Computed values

Compound & Symmetry & System & Theory & Result \\
\hline
MgZn4Te5 & I-4 & temperature: 300 & Boltzmann equation in the hybrid HSE06 & orientationally averaged κph at T = 300 K from the BTE with HSE06 force constants 14.10 W/(m K); lowest principal lattice thermal conductivity κ_lat at T = 300 K with the HSE06 hybrid functional 14.0 W/(m K); highest-to-lowest directional ratio of lattice thermal conductivity κl at 300 K obtained by solving the BTE with HSE06 1.02; mean relative phonon linewidth at 300 K (BTE, HSE06) 1.01 %; coherence fraction κC/κL at 300 K (HSE06, BTE) 0.87 % \\
YGaN2 & Pmc21 & (130) surface & r2SCAN meta-GGA & specific surface energy 1.3 J m⁻² \\
CrO₆PrTe & P-31c, #163 & (10-10) surface plane & r²SCAN+U & specific surface energy 1.4 J m⁻² \\
CrVO4-type InO₄V & - & - & r2SCAN meta-GGA & highest principal lattice thermal conductivity (LTC) at 300 K from an r2SCAN phonon BTE calculation 14.90 W/(m K) \\